Computed values

- TiGa3 (112) (I4/mmm)/B6O (01-12) (R-3m) interface: r2SCAN+rVV10 with HSE06 band edges (remark: this method failed a lab check: a barrier's change between two metals on one substrate) Schottky barrier to the conduction band 1.19 eV, Schottky barrier to the valence band 1.62 eV
- FeNi3 (110) (Pm-3m) on top of CaPtO3 (110) (Cmcm): r2SCAN+rVV10 shortest interatomic distance across the interface 1.82 Å, interface dipole potential step ΔV -1.15 eV
- crystalline HfNb on amorphous HfO2: r2SCAN meta-GGA (remark: a learned potential made the glass; this method failed its lab check) gate electrode EWF 3.718 eV
- SiO0.44N1.04/SiGe3 interface: r2SCAN meta-GGA (remark: a learned potential made the glass; this method failed its lab check) mass density of the insulator 2.609 g/cm3, insulator's high-frequency relative permittivity ε∞ 3.225
- InGaO3 (11-20) (P6_3/mmc) grown on NbFeSb (110) (F-43m): r2SCAN+rVV10 with HSE06 band edges ΔEv (InGaO3 relative to NbFeSb) -2.67 eV, ΔEc (InGaO3 relative to NbFeSb) -0.63 eV
- HfO2 (001) (P4_2/nmc) on top of KH (100) (Fm-3m): r2SCAN+rVV10 work of interfacial separation 0.81 J/m², shortest interatomic distance across the interface 2.07 Å, interface dipole potential step ΔV 3.40 eV
- Si (100)/Ti5Si3 interface, with interfacial La: r2SCAN meta-GGA interfacial energy per unit area (γ_int) 0.66 J/m²
- two-layer IrBr3: r2SCAN+rVV10 interlayer separation energy 0.228 J/m², interlayer sliding stiffness 11.8 GPa/nm, interlayer gap measured between outermost atom centers 3.219 Å